Computed values

We ran r²SCAN on tetragonal Sc$_{2}$Ru$_{5}$B$_{2}$As [P4/mbm] and found that its Ru–B nearest-neighbor distance is 2.20 Å, its Ru–As nearest-neighbor distance is 2.57 Å and its Sc–B nearest-neighbor distance is 2.68 Å.
When orthorhombic LaNi$_{4}$Rh [Cmmm] is calculated with r²SCAN, the d$_{NN}$(Ni–Ni) is 2.42 Å, the Ni–Rh nearest-neighbor distance is 2.57 Å and the La–Ni nearest-neighbor distance is 2.88 Å.